First-principles data

gaseous Ta(NMe2)⁻, quartet, anion of: (dimethylamido)tantalum / ωB97M-V//ωB97X-D3(BJ) (remark: the doublet is spin-contaminated, so the true gap may differ much) / electronic energy of the doublet relative to the quartet: 0.58 eV
gaseous MnMe(CO)4⁺, quartet, cation of: tetracarbonyl(methyl)manganese / B2GP-PLYP-D3(BJ)//ωB97X-D3(BJ) (remark: a ground state's spin is unsure) / electronic energy of the doublet relative to the quartet: -0.15 eV / sextet–quartet electronic energy gap, E(sextet) − E(quartet): 0.01 eV
gaseous CoMe2, name: dimethylcobalt / r²SCAN-D4//ωB97X-D3(BJ) / electronic energy of the doublet relative to the quartet: 0.23 eV
gaseous Ta(OMe)⁺, quartet, cation of: methoxotantalum / PBE0-D3(BJ)//ωB97X-D3(BJ) (remark: the doublet is spin-contaminated, so the true gap may differ much; a ground state's spin is unsure) / electronic energy of the doublet relative to the quartet: 0.29 eV
gaseous RuOF2⁺, quartet, cation of: difluorooxoruthenium / ωB97M-V//ωB97X-D3(BJ) (remark: a ground state's spin is unsure) / electronic energy of the doublet relative to the quartet: -0.04 eV
gaseous Re(OH)2, name: dihydroxorhenium / PBE0-D3(BJ)//ωB97X-D3(BJ) (remark: a ground state's spin is unsure) / electronic energy of the doublet relative to the quartet: 0.13 eV / sextet–quartet electronic energy gap, E(sextet) − E(quartet): 0.07 eV
gaseous ZrCp(OH)⁻, quartet, anion of: (cyclopentadienyl)(hydroxo)zirconium / ωB97M-V//ωB97X-D3(BJ) (remark: a ground state's spin is unsure) / electronic energy of the doublet relative to the quartet: -0.18 eV
gaseous Fe(CO)⁻, quartet, anion of: carbonyliron / r²SCAN-D4//ωB97X-D3(BJ) (remark: the doublet is spin-contaminated, so the true gap may differ much) / electronic energy of the doublet relative to the quartet: 0.28 eV